Q: What does r2SCAN meta-GGA give for Y2PdPt3Al2 [P3m1]?
A: The ρ (I ∥ a) at 300 K is 16 μΩ·cm and the ρc(300 K) is 29 μΩ·cm.

Q: What does PBEsol with spin–orbit coupling give for LiCaPb [P-6m2, hexagonal]?
A: The ρ (I ∥ a) at 300 K is 69 μΩ·cm and the ρc(300 K) is 94 μΩ·cm.

Task: estimate the r2SCAN meta-GGA result for ordered Hf0.5Ti0.5N [R-3m, rhombohedral].
Answer: ρ (I ∥ a) at 300 K 21 μΩ·cm and ρc(300 K) 25 μΩ·cm

Task: estimate the r2SCAN meta-GGA result for La10Sn4O3 [I4/mmm, tetragonal].
Answer: ρ (I ∥ a) at 300 K 64 μΩ·cm and ρc(300 K) 240 μΩ·cm